{"formula": "Zr4AuIn3", "sg": "P4/mmm", "case": "(110) surface, 11.0 Å film", "xc": "DFT-PBEsol", "work function φ [eV]": 3.92}
{"formula": "tetragonal Sc3GeN (100) surface", "sg": "P4/mbm, tetragonal", "case": "film 12.2 angstroms in thickness", "xc": "DFT-PBEsol", "work function φ [eV]": 2.65}
{"formula": "hexagonal CrRu3 (11-20) surface", "sg": "P-6m2, hexagonal", "case": "film 4.0 angstroms in thickness", "xc": "r²SCAN+rVV10", "work function φ [eV]": 4.44}
{"formula": "MoFePtNi", "case": "(100)-oriented film, approx. thickness 7 Å, Ru instead of the outermost Fe", "xc": "DFT-PBEsol", "work function φ [eV]": 4.91}
{"formula": "trigonal SrCaZn2Si2 (11-20) surface", "sg": "P-3m1, trigonal", "case": "film 10.5 angstroms in thickness", "xc": "DFT-PBEsol", "work function φ [eV]": 3.57}
{"formula": "Co3Ga2Al2", "sg": "R-3m", "case": "(0001) surface, 19.2 Å film", "xc": "DFT-r2SCAN", "work function φ [eV]": 4.93}
{"formula": "ScCr2Ga4", "sg": "I4/mmm", "case": "(101) surface, 7.8 Å film", "xc": "DFT-r2SCAN", "remark": "doubtful", "work function φ [eV]": 4.73}
{"formula": "CoNi5Cu4", "sg": "P4/mmm", "case": "(110) surface, 3.5 Å film", "xc": "DFT-r2SCAN", "work function φ [eV]": 4.81}
{"formula": "monoclinic ScAu8Ga2 (001) surface", "sg": "C2/m, monoclinic", "case": "film 13.0 angstroms in thickness", "xc": "HISS", "work function φ [eV]": 4.40}
{"formula": "hexagonal Zn4Al3 (0001) surface", "sg": "P63/m, hexagonal", "case": "film 6.9 angstroms in thickness", "xc": "DFT-r2SCAN", "work function φ [eV]": 4.20}
{"formula": "tetragonal Ta2WMn (110) surface", "sg": "P4/mmm, tetragonal", "case": "film 4.4 angstroms in thickness", "xc": "PBEsol+SOC", "work function φ [eV]": 4.58}
{"formula": "monoclinic Sr4Cu2Al3 (110) surface", "sg": "C2/m, monoclinic", "case": "film 15.5 angstroms in thickness", "xc": "BEEF-vdW", "work function φ [eV]": 2.83}
{"formula": "CaGa4", "sg": "I4/mmm", "case": "(100) surface, 8.6 Å film", "xc": "DFT-r2SCAN", "work function φ [eV]": 4.04}
{"formula": "Ta5Te2", "case": "Sb at the Ta position (next to 13 Ta and 1 Te) in a sheet, 1 out of 20", "xc": "DFT-HSE06", "remark": "doubtful", "work function φ [eV]": 4.10}
{"formula": "rhombohedral BaCu2Al (11-20) surface", "sg": "R-3m, rhombohedral", "case": "film 12.8 angstroms in thickness", "xc": "DFT-r2SCAN", "work function φ [eV]": 2.93}
{"formula": "rhombohedral NaZr2AsTe2 (11-20) surface", "sg": "R-3m, rhombohedral", "case": "film 7.9 angstroms in thickness", "xc": "DFT-PBEsol", "work function φ [eV]": 4.12}
{"formula": "monoclinic V2MoSe6", "sg": "C2/m, monoclinic", "case": "two-dimensional (2D) nanosheet, 1-layer-thick film", "xc": "r²SCAN+D3(BJ)", "work function φ [eV]": 5.32}
{"formula": "cubic CuAuSn (110) surface", "sg": "F-43m, cubic", "case": "film 10.7 angstroms in thickness", "xc": "optB86b-vdW", "work function φ [eV]": 4.73}
{"formula": "tetragonal Sc5Ag4In (110) surface", "sg": "P4/mmm, tetragonal", "case": "film 4.8 angstroms in thickness", "xc": "DFT (LDA)", "work function φ [eV]": 3.91}
{"formula": "rhombohedral Mg8Ag6Sn (10-11) surface", "sg": "R-3, rhombohedral", "case": "film 12.8 angstroms in thickness", "xc": "DFT-PBEsol", "work function φ [eV]": 4.03}
{"formula": "tetragonal Mg5Zn (110) surface", "sg": "P4/mmm, tetragonal", "case": "film 8.9 angstroms in thickness", "xc": "DFT-PBEsol", "work function φ [eV]": 3.75}
{"formula": "cubic PdHg (001) surface", "sg": "P213, cubic", "case": "film 5.2 angstroms in thickness", "xc": "DFT-PBEsol", "work function φ [eV]": 4.61}
{"formula": "AgCu4", "sg": "P4/mmm", "case": "(110) surface, 7.6 Å film", "xc": "DFT-PBEsol", "work function φ [eV]": 4.63}
{"formula": "HfVS2Te2", "sg": "P2/m", "case": "sheet, 2 layers", "xc": "rev-vdW-DF2", "work function φ [eV]": 5.26}
{"formula": "tetragonal Ru2ZnAl3 (110) surface", "sg": "P4/mmm, tetragonal", "case": "film 8.8 angstroms in thickness", "xc": "DFT (LDA)", "work function φ [eV]": 4.85}
{"formula": "tetragonal CuAl5 (101) surface", "sg": "P4/mmm, tetragonal", "case": "film 10.9 angstroms in thickness", "xc": "HISS", "work function φ [eV]": 4.16}
{"formula": "orthorhombic Ca2Ni2Zn (100) surface", "sg": "Immm, orthorhombic", "case": "film 4.1 angstroms in thickness", "xc": "DFT-HSE06", "remark": "doubtful", "work function φ [eV]": 3.10}
{"formula": "tetragonal Pt4NiAg (101) surface", "sg": "P4/mmm, tetragonal", "case": "film 8.0 angstroms in thickness", "xc": "DFT-r2SCAN", "work function φ [eV]": 4.98}
{"formula": "cubic IrRhIn2 (110) surface", "sg": "Fm-3m, cubic", "case": "film 4.5 angstroms in thickness", "xc": "r²SCAN+SOC", "work function φ [eV]": 4.64}
{"formula": "monoclinic CeCoC2 (010) surface", "sg": "Cc, monoclinic", "case": "film 7.8 angstroms in thickness", "xc": "HISS", "remark": "doubtful: this k-mesh is coarse for a metal", "work function φ [eV]": 2.88}
{"formula": "trigonal SrLaCu2Sb2 (11-20) surface", "sg": "P-3m1, trigonal", "case": "film 8.8 angstroms in thickness", "xc": "SG4", "work function φ [eV]": 3.16}
{"formula": "PdNi2Zn3", "case": "(110)-oriented film, thickness: approx. 8 Å", "xc": "DFT-HSE06", "remark": "doubtful", "work function φ [eV]": 4.29}